1. Co3Ir3Al5Ge (space group Cmm2): rSCAN mean density of states in a window of roughly ±0.4 eV centred on EF 0.226 states/eV per atom, electron spin polarization in an energy window around EF 42.46 %, maximum local spin moment 0.877 Bohr magnetons
2. C₂H₆Cl₅SeTa (space group No. 36), -1% biaxial strain in the (001) plane: HSE06+D3 average volume per atom 17.9 Å³/atom